DFT results

KNa2P [Pmmn], (010) surface, 16.0 Å film
functional: DFT (PBEsol)
ionization energy: 2.64 eV

chalcopyrite cadmium silicon diphosphide, Fe atom occupying a Cd lattice site, 1 in every 10 substituted
functional: r²SCAN+SOC
net spin magnetic moment per cell: 3.998 μB
maximum local spin moment: 3.337 μB
maximum on-site orbital magnetic moment (absolute value): 0.020 μB

Ga2AlRu12 [I4/m]
functional: DFT-LDA
remark: doubtful: it includes the strain energy of another functional's geometry
Ru4Ga–Ru4Al mixing energy (I4/m endmembers as reference): -1.241 meV atom⁻¹

FeMnSi2 [Fm-3m], Cu atom occupying a Mn lattice site, 1 in every 8 substituted
functional: HSE06 hybrid DFT
ΔE_sub: -1.65 eV

Nb4VN5 [P-6m2], O substituting for N (site 2 of 3), 1 in 20
functional: DFT (PBEsol)
ΔE_sub: -1.09 eV

ScZrRh6 [P4/mmm]
functional: N12
electronic DOS in a window of about ±0.4 eV centered on the Fermi energy: 0.964 states/eV per atom

Cs2MgZnAg2S4 [C222]
functional: HSE06 hybrid DFT
strong optical absorption onset E_onset at 10 μm⁻¹: 4.173 eV
R(589 nm): 12.99 %
RI at 589 nm: 2.127
imaginary part of the refractive index at 589 nm: 0.000
RI at 193 nm: 2.142
imaginary part of the refractive index at 193 nm: 1.503

Pt6TiMg [P4/mmm], W atom occupying a Ti lattice site, 1 in every 4 substituted
functional: r²SCAN+SOC
electronic DOS in a window of about ±0.4 eV centered on the Fermi energy: 0.525 states/eV per atom

Rb2TiBr6 [Fm-3m], In substituting for Ti, 1 in 4
functional: DFT-LDA
remark: doubtful
net spin magnetic moment per cell: 0.485 μB
maximum local spin moment: 0.046 μB

Ga2Al2NP3 [P3m1], neutral P-on-Ga antisite (next to 1 N), 32-atom cell
functional: HSE06 hybrid DFT
calculated maximum gap around the Fermi energy: 0.437 eV
calculated ε(lowest unoccupied) − ε(highest occupied): 0.000 eV

(110)-oriented CoAsO4 surface [Imma], 4.0 Å thick film
functional: PET-OMat-S (machine-learned potential)
specific surface energy: 0.50 J m⁻²

(101)-oriented Ru5Nb2Ti3 surface [P4/mmm], 12.0 Å thick film
functional: HISS
electronic DOS in a window of about ±0.2 eV centered on the Fermi energy: 0.213 states/eV per atom